DFT results

Calculations on rubidium monouranate (Rb2UO4) (space group #139) with r2SCAN meta-GGA yield a distance to the next valence band of 0.23 eV.